First-principles data

Within anisotropic Eliashberg theory in r²SCAN, the yttrium nickel carbide YNiC₂ in Amm2, #38 is found to have an anisotropic Migdal–Eliashberg critical temperature T_c (r²SCAN, SOC-corrected where applicable) of 2.1 K.
Within Boltzmann equation in r²SCAN, with Zn's mass set to 24.3, Ba2ZnWO6 in Fm-3m (temperature: 300, mass of: Zn, mass: 24.3) is found to have a wave-like tunneling fraction of the lattice thermal conductivity at 300 K from the Boltzmann transport equation in r2SCAN with the mass of one element altered of 8.34 %, a four-phonon scattering fraction for heat-carrying modes at 300 K from the Boltzmann transport equation with r2SCAN and an altered atomic mass for one element of 9.2 %, a Λ_50 at 300 K (phonon BTE, r2SCAN, mass of one element changed) of 20.7 nm, a BTE-calculated LTC along the a axis at 300 K using r2SCAN with one element assigned a different mass of 5.04 W/m·K, a r2SCAN lattice thermal conductivity κ_lat in the b direction at 300 K from the Boltzmann transport equation with one element's mass altered of 5.04 W/m·K and a κ_ph ∥ c (300 K, phonon BTE, DFT-r2SCAN, modified mass for one element) of 5.04 W/m·K.
Within r²SCAN's bands fitted to HSE06's (with spin-orbit coupling), Hg2BeTe3 in Cc is found to have an E_CBM − E_VBM of the bands used (HSE06+SOC) of 0.90 eV.
CdAsP in I212121 was studied in r²SCAN, where its density equals 5.07 g cm⁻³, its energy relative to the most stable decomposition products equals 30 meV/atom and its atomization energy per atom equals 2.59 eV per atom.
the titanium oxide Ti₁₀O₁₃ in C2/m, #12 was studied in r²SCAN, where its formation enthalpy equals -3.00 eV per atom.
Within r²SCAN, PbCu2FeSe4 in I-42m is found to have a κ-weighted median phonon MFP (r2SCAN, BTE, 300 K) of 53.1 nm and a τ_4ph⁻¹/τ_tot⁻¹ for heat-carrying modes (r2SCAN-BTE, T = 300 K) of 14.5 %.
K₂NaVOF₅ in I4mm, #107 was studied in r²SCAN+U, where its density equals 3.11 g cm⁻³ and its energy relative to the most stable decomposition products equals -32 meV/atom.
Within r²SCAN, DyZr3Ir2 in Pmc21 is found to have a density of 10.67 g cm⁻³, an energy relative to the most stable decomposition products of 16 meV/atom and a density of states at the Fermi level of 0.81 per eV per atom.
Within r²SCAN, the zirconium nitride Zr₇N₈ in P1̄, #2 is found to have a minimum ħω_p over polarizations of 3.67 eV, a plasma frequency anisotropy ω_p,mid/ω_p,max along the principal axes of 0.86, a solar absorption efficiency of a flat surface of 43 %, a visible light transmittance of a film 10 nm thick of 73 %, a −ε′/ε″ (633 nm) of 1.22 and a reflectivity R(λ = 633 nm) of 63 %.
Within r²SCAN+rVV10, the potassium niobium chloride K₂Nb₃Cl₉ in C2/m, #12 is found to have a net magnetic moment μ of 0.00 μB per atom.
inverse spinel NiFe₂O₄ in Imma, #74 (gap: HSE06, wavelength: 202, period: 105, width: 31, height: 157) was studied in r²SCAN+U with the gap of HSE06, with independent particles, where its refractive index n of the film at 202 nm equals 2.06 and its k (film, λ = 202 nm) equals 1.24.
Within perturbation theory (r²SCAN), wurtzite CdS in P63mc (temperature: 600, bands: hse06, carriers: electrons, doping: 19) is found to have an AMSET input high-frequency relative permittivity of 5.4.